* mullite-type Bi$_2$Fe$_2$Al$_2$O$_9$: r²SCAN+U shifted to the HSE06 gap lowest photon energy with direct absorption coefficient α$_{dir}$ ≥ 1 μm⁻¹ 4.16 eV, computed absorption threshold measured from the band-gap energy 0.05 eV, lowest photon energy with direct absorption coefficient α$_{dir}$ ≥ 10 μm⁻¹ 4.38 eV, direct absorption coefficient at 589 nm 0.00 per μm, maximum theoretical PV efficiency for a 0.5-micrometer-thick absorber (direct absorption only) 0.0 %
* In$_4$B$_6$O$_{15}$ (No. 146): r²SCAN effective hole mass parallel to the ab plane 5.2 mₑ, hole effective mass along the c axis 2.6 mₑ
* Cu$_2$ZrTeSeS (No. 12): r²SCAN energy above hull (E$_{hull}$) 44 meV/atom, atomization energy per atom 4.38 eV per atom, mass per unit volume 5.45 g/cm3, formation energy with SOC -0.834 eV per atom
* RbKSrH4 (I4mm): r²SCAN+rVV10 mean atomic volume 23.0 Å³ per atom
* BeInPO$_4$ (No. 33): r²SCAN per-atom electron population of the occupied O(2p) states 5.0, oxygen 2p band centre (filled states only, valence band top at zero) -5.14 eV
* Sr16Ti12O39 (P1): r²SCAN+U C24 0.1 GPa, C25 0.1 GPa, C26 0.1 GPa, C34 0.2 GPa, C35 -0.1 GPa, C36 -0.2 GPa
* AgVF$_6$ (No. 166): r²SCAN + SOC spin splitting of the valence band 0.00 meV, linear-in-k valence-band spin-splitting parameter 0.00 eV Å, conduction-band spin splitting 0.00 meV, spin-splitting coefficient α$_{CB}$ 0.00 eV Å
* ZnTaNbO$_6$ (No. 163): r²SCAN + SOC spin splitting of the valence band 0.00 meV, linear-in-k valence-band spin-splitting parameter 0.00 eV Å, conduction-band spin splitting 0.00 meV, spin-splitting coefficient α$_{CB}$ 0.00 eV Å
* Sr$_3$FeO$_4$F (No. 140): HSE computed electronic band gap 4.46 eV
* Tb2BiO2 (I4/mmm): r²SCAN ΔE$_f$ -2.97 eV per atom
* WPdPt$_6$ (No. 123): r²SCAN average imaginary part of the interband relative permittivity (800–2500 nm) 74
* Ca$_4$RhAu$_3$ (No. 166): r²SCAN C11 94.5 GPa, C12 42.9 GPa, C13 40.5 GPa, C33 93.8 GPa, C44 23.3 GPa, C14 -2.9 GPa
* InSe$_3$ (No. 1): r²SCAN+rVV10 effective mass of electrons at an angle of 13° to [10$\bar{1}$] 0.29 mₑ, effective mass of electrons at an angle of 22° to [111] 0.49 mₑ, effective mass of electrons at an angle of 21° to [01$\bar{1}$] 0.61 mₑ
* KAgScCl$_6$ (No. 5): r²SCAN+rVV10 shifted to the HSE06 gap computed absorption threshold measured from the band-gap energy 0.15 eV, lowest photon energy with direct absorption coefficient α$_{dir}$ ≥ 10 μm⁻¹ 2.46 eV, direct absorption coefficient at 589 nm 0.57 per μm, maximum theoretical PV efficiency for a 0.5-micrometer-thick absorber (direct absorption only) 16.4 %
* C$_{10}$H$_8$F$_3$NO (No. 2): r²SCAN+rVV10 per-atom electron population of the occupied C(2p) states 2.6, carbon 2p band centre (filled states only, valence band top at zero) -5.24 eV, per-atom electron population of the occupied H(1s) states 0.7, hydrogen 1s band centre (filled states only, valence band top at zero) -5.70 eV, per-atom electron population of the occupied O(2p) states 4.6, oxygen 2p band centre (filled states only, valence band top at zero) -3.61 eV
* WAl$_4$ (No. 8): r²SCAN avg. Bader vol. (W) 37.1 Å³, avg. Bader vol. (Al) 10.5 Å³